First-principles data

crystal, symmetry, case, method, remark, result, measured
thortveitite-type scandium pyrogermanate, -, -, r2SCAN meta-GGA, -, lowest optical phonon at the zone centre (negative if imaginary) 32.05 cm⁻¹; mean electronic relative permittivity 3.576; long-wavelength refractive index (mean over directions) 1.891, refractive index 1.847
AgCuHgGeS4, "I-4, No. 82", -, PET-OMat-S (machine-learned potential), -, lowest optical phonon at the zone centre (negative if imaginary) 34.78 cm⁻¹; mean lattice thermal conductivity at 300 K 0.997 W/(m K); lattice thermal conductivity across the c axis at 300 K 1.117 W/(m K); lattice thermal conductivity along the c axis at 300 K 0.757 W/(m K); mean lattice thermal conductivity at 300 K with a single isotope of each element 1.000 W/(m K), -
SrCaAu2Al2, P-3m1, -, HSE06 hybrid DFT, -, lowest optical phonon at the zone centre (negative if imaginary) 53.42 cm⁻¹, -
CGeSi8, "R3m, No. 160", -, DFT (PBEsol), -, lowest optical phonon at the zone centre (negative if imaginary) 67.12 cm⁻¹, -
Sn5SSe2Te2, "R3m, No. 160", -, r2SCAN meta-GGA, -, lowest optical phonon at the zone centre (negative if imaginary) 25.90 cm⁻¹, -
Cd4S2SeTe, P-4m2, -, Stillinger-Weber (force field), -, lowest optical phonon at the zone centre (negative if imaginary) 62.66 cm⁻¹, -
K2PtS2, "Cmc21, No. 36", -, DFT (PBEsol), -, lowest optical phonon at the zone centre (negative if imaginary) 21.31 cm⁻¹; mean electronic relative permittivity 5.418; long-wavelength refractive index (mean over directions) 2.328, -
MoTiSiGe3, C2, -2.25% biaxial strain in the (010) plane, DFT (PBEsol), -, lowest optical phonon at the zone centre (negative if imaginary) 130.6 cm⁻¹, -
RbSnH, "P21/m, No. 11", -, r2SCAN meta-GGA, -, lowest optical phonon at the zone centre (negative if imaginary) 60.81 cm⁻¹, -
YSc2In2N5, "R-3m, No. 166", -, PET-OMAD-S+D3(BJ) (machine-learned potential), -, lowest optical phonon at the zone centre (negative if imaginary) 86.47 cm⁻¹; mean lattice thermal conductivity at 300 K 10.62 W/(m K); lattice thermal conductivity across the c axis at 300 K 11.92 W/(m K); lattice thermal conductivity along the c axis at 300 K 8.038 W/(m K); mean lattice thermal conductivity at 300 K with a single isotope of each element 10.63 W/(m K), -
V2MoRu, "P4/mmm, No. 123", -, DFT-LDA, -, lowest optical phonon at the zone centre (negative if imaginary) 145.3 cm⁻¹, -
In3Al2P4Sb, Imm2, on the lattice of In3Al2As4Sb, PET-OMat-S (machine-learned potential), -, lowest optical phonon at the zone centre (negative if imaginary) 45.93 cm⁻¹, -
SrNiSeO6, "P312, No. 149", -, MACE-MPA-0 (machine-learned potential), -, lowest optical phonon at the zone centre (negative if imaginary) 104.7 cm⁻¹, -
Cd4SSeTe2, "P-42m, No. 111", +6.75% shear strain between [001] and [100], HSE06 hybrid DFT, -, lowest optical phonon at the zone centre (negative if imaginary) 43.06 cm⁻¹, -
TeN2, Fd-3m, on the lattice of WN2, DFT (PBEsol), -, lowest optical phonon at the zone centre (negative if imaginary) -272.3 cm⁻¹, -
Ti4ZrN4, "I4/m, No. 87", "-4.5% biaxial strain in the (001) plane, other dimensions held", GFN1-xTB (tight binding), -, lowest optical phonon at the zone centre (negative if imaginary) 237.9 cm⁻¹, -
ZrTiSe2Te2, "P3m1, No. 156", -, r²SCAN+D3(BJ), -, lowest optical phonon at the zone centre (negative if imaginary) 25.08 cm⁻¹, -
WPd3, "I4/mmm, No. 139", at 2.5 GPa, HSE06 hybrid DFT, -, lowest optical phonon at the zone centre (negative if imaginary) 122.7 cm⁻¹, -
BaScPd2Ga2, "P-3m1, No. 164", -, DFT (PBEsol), -, lowest optical phonon at the zone centre (negative if imaginary) 55.26 cm⁻¹; resistivity from phonons at 300 K (in the basal plane) 33.93 μΩ cm; resistivity from phonons at 300 K (along c) 82.81 μΩ cm; electron-phonon coupling constant λ 0.528; electrons' mean free path at 300 K 3.702 nm, -
Ti2NbSn, "Cmcm, No. 63", -, PET-OMat-S (machine-learned potential), -, lowest optical phonon at the zone centre (negative if imaginary) 90.38 cm⁻¹, -
InSiTe3, "P-31m, No. 162", -, DFT-LDA, -, lowest optical phonon at the zone centre (negative if imaginary) 30.76 cm⁻¹, -
GaAlPSb, "Pmc21, No. 26", on the lattice of GaAlAsSb, DFT-LDA, -, lowest optical phonon at the zone centre (negative if imaginary) 57.73 cm⁻¹, -
Ti2AlSn, I-4m2, -, optPBE-vdW, -, lowest optical phonon at the zone centre (negative if imaginary) 134.7 cm⁻¹, -
Sc2HfLi, "P4/mmm, No. 123", -, DFT (PBEsol), -, lowest optical phonon at the zone centre (negative if imaginary) 126.3 cm⁻¹, -
CoIr3Sb4Te4, "R3, No. 146", -, SevenNet-0 (machine-learned potential), -, lowest optical phonon at the zone centre (negative if imaginary) 56.67 cm⁻¹, -
WCo, "Pmma, No. 51", -0.75% biaxial strain in the (001) plane, r2SCAN meta-GGA, -, lowest optical phonon at the zone centre (negative if imaginary) 63.81 cm⁻¹, -
Ti2Ru4AgAl3, "P4mm, No. 99", -, PET-OMat-S (machine-learned potential), -, lowest optical phonon at the zone centre (negative if imaginary) 64.07 cm⁻¹, -
SrAlZn2Si2, "P-3m1, No. 164", -, DFT (PBEsol), -, lowest optical phonon at the zone centre (negative if imaginary) 94.57 cm⁻¹, -
LaCo2Al2B, "P4/mmm, No. 123", -, HSE06 hybrid DFT, -, lowest optical phonon at the zone centre (negative if imaginary) 118.9 cm⁻¹, -
TiIrRuSn, I-4m2, -, SevenNet-0 (machine-learned potential), doubtful: it relaxed to a cell whose proportions differ from the given one's by over 8%, lowest optical phonon at the zone centre (negative if imaginary) 26.00 cm⁻¹, -
Be2HgZnTe4, "Pmm2, No. 25", -, r2SCAN meta-GGA, -, lowest optical phonon at the zone centre (negative if imaginary) 33.02 cm⁻¹, -
Sc2RhAu, "P4/mmm, No. 123", -, r2SCAN meta-GGA, -, lowest optical phonon at the zone centre (negative if imaginary) 79.81 cm⁻¹, -